{"formula": "VCoB3 (vanadium cobalt boride)", "sg": "Cmcm, no. 63", "xc": "r²SCAN", "intensity reflection coefficient at 450 nm [%]": 53, "intensity reflection coefficient at 550 nm [%]": 51, "intensity reflection coefficient at 633 nm [%]": 55, "intensity reflection coefficient at 650 nm [%]": 56}
{"formula": "intermetallic LaNi3ZnAl", "sg": "P2/m, no. 10", "xc": "r²SCAN", "intensity reflection coefficient at 450 nm [%]": 52, "intensity reflection coefficient at 550 nm [%]": 59, "intensity reflection coefficient at 633 nm [%]": 60, "intensity reflection coefficient at 650 nm [%]": 60}
{"formula": "Sc6PS5", "sg": "C2/m, no. 12", "xc": "r²SCAN", "intensity reflection coefficient at 450 nm [%]": 6, "intensity reflection coefficient at 550 nm [%]": 38, "intensity reflection coefficient at 633 nm [%]": 64, "intensity reflection coefficient at 650 nm [%]": 68}
{"formula": "Tm2Ni3Si5 (thulium nickel silicide)", "sg": "Ibam, no. 72", "xc": "r²SCAN", "intensity reflection coefficient at 450 nm [%]": 48, "intensity reflection coefficient at 550 nm [%]": 48, "intensity reflection coefficient at 633 nm [%]": 48, "intensity reflection coefficient at 650 nm [%]": 49}